Calculated properties

BeZn3Te4 (space group R3m), strained +6.75% in shear between [1-100] and [0001] by GGA-PBEsol -> static dielectric constant ε_0 11
LaInSe3 (space group Pnma) by GGA-PBEsol (remark: doubtful) -> static dielectric constant ε_0 29
CsScS2 (space group P63/mmc) by r²SCAN -> static dielectric constant ε_0 14
Mg4GeTe3S2 (space group Cm), on the lattice of Mg4GeSe3S2 by GGA-PBEsol (remark: doubtful) -> static dielectric constant ε_0 47
Li2HgBr4 (space group P-42m) by r²SCAN+D3(BJ)-ATM -> static dielectric constant ε_0 7
Y2S3 (space group C2/c) by r²SCAN -> static dielectric constant ε_0 16
Ca4AsSe2Cl (space group I4/mmm) by r²SCAN -> static dielectric constant ε_0 12
double perovskite Ba2YSbO6 (space group Fm-3m) by r²SCAN -> static dielectric constant ε_0 22; vs expt.: static permittivity = 25 (cubic)
Rb2ZnSiTe4 (space group I-42m) by GGA-PBEsol (remark: doubtful) -> static dielectric constant ε_0 10
Cs2Cd2BrCl5 (space group Cm) by GGA-PBEsol -> static dielectric constant ε_0 8
ordered MgSn0.5Si0.5N2 (space group I-42m), external pressure of 8 GPa by GGA-PBEsol -> static dielectric constant ε_0 9
ZrF4 (space group Fdd2) by r²SCAN -> static dielectric constant ε_0 9
half-Heusler TiPtGe (space group F-43m), ε_biax = -1.5% in the (110) plane by r²SCAN -> static dielectric constant ε_0 22
CsK4F5 (space group C2/m) by r²SCAN -> static dielectric constant ε_0 7
CsTiO6Br (space group P312) by r²SCAN+D3(BJ) -> static dielectric constant ε_0 11
BaScLiSSe2 (space group Cmcm), (100) in-plane biaxial strain of +2%, no out-of-plane cell relaxation by r²SCAN -> static dielectric constant ε_0 20